tetragonal Ga3ZnSb4 [#121] by derived from r2SCAN and from the RPA on the volume (on r2SCAN's orbitals) → relative contraction on going to the RPA 2.0 %
orthorhombic MnFeO5P [#62] by DFT (r2SCAN) → bulk elastic modulus 129 GPa